[r2SCAN+rVV10] clean (0001) facet of Ru, RuO4 adsorbed on a full inhibitor layer of methanethiol (bound by MeSH → CH3S* + ½ H2; 6.3 per nm²), 1.57 nm² supercell (remark: not checked against measurements; the adsorbed precursor is ionized, so this holds only at about one per cell): non-dissociative adsorption energy (negative if bound) = -1.70 eV